We ran r2SCAN-D4//rev-vdW-DF2 on solid C8H12GeO8 (SMILES CC(=O)[O][Ge]([O]C(C)=O)([O]C(C)=O)[O]C(C)=O) (molecular crystal, space group P-421c, 2 formula units per primitive cell, hypothetical packing copied from the Si analogue) (remark: the same calculation in rev-vdW-DF2 missed its lab check on differences between like compounds) and found that its vibrationless sublimation energy Δ_subE at 0 K is 111.5 kJ/mol, its enthalpy of sublimation at 298 K is 105.8 kJ/mol and its DFT-D4 dispersion term in the electronic sublimation energy is 56.1 kJ/mol.
When the sublimation 1/2 Al2(C7H16NO2)2(Me)4(s) → AlC9H22NO2(g) (C7H16NO2 has SMILES COCCNCC(C)(C)[O-]) (crystalline molecular solid, P-1 symmetry, primitive-cell Z = 2) is calculated with PBE0-D4//rev-vdW-DF2 (remark: the same calculation in rev-vdW-DF2 missed its lab check on differences between like compounds), the vibrationless sublimation energy Δ_subE at 0 K is 125.7 kJ/mol and the sublimation enthalpy at 298 K from the static energy with a −2RT correction is 120.8 kJ/mol.